According to one-shot HSE06 on r2SCAN+rVV10 orbitals and geometries, a vacuum-separated ZrO2 (100) slab containing 8 cation planes and constructed from the tetragonal structure (space group P42/nmc) (indexed in a 3.6 × 3.6 × 5.2 Å basis, double-sided H2O adsorption, 4 per side per 37 Å² cell) (remark: this method missed its lab check; some molecules are loosely bound and turn easily; sensitive to the arrangement of H; the k-mesh can miss a band edge) has an average bulk-referenced IP of the two surfaces of 8.12 eV.
At the HSE06 on r2SCAN+rVV10 geometries level, a free-standing (101) film of 7 cation layers cut from non-polar orthorhombic (Pbcn) Hf0.5Zr0.5O2 (indexed on a 4.9 × 5.7 × 5.2 Å cell, Hf and Zr in alternate planes, bare) (remark: not checked against measurements; the k-mesh can miss a band edge) shows a mean ionization potential (IP) of the top and bottom surfaces of 7.43 eV, a χ (mean of both faces) of 2.06 eV and a computed E_g (counting any surface states) of 5.36 eV.
According to one-shot HSE06 on r2SCAN+rVV10 orbitals and geometries, a free-standing HfO2 slab (parent phase: monoclinic P21/c, orientation: (010), cation layers: 6) (1 HF(ads) per side per cell, cell area 26 Å²) (remark: this method missed its lab check; sensitive to the arrangement of H; the k-mesh can miss a band edge) has an average bulk-referenced IP of the two surfaces of 8.61 eV.
According to HSE06 on r2SCAN+rVV10 geometries, an unsupported ultrathin film of rutile-phase TiO2 (P42/mnm) consisting of 6 cation planes parallel to (100) (biaxial strain ε = +2%, bare surfaces) (remark: not checked against measurements; the k-mesh can miss a band edge) has a mean ionization potential (IP) of the top and bottom surfaces of 8.57 eV, a χ (mean of both faces) of 4.80 eV and a computed E_g (counting any surface states) of 3.77 eV.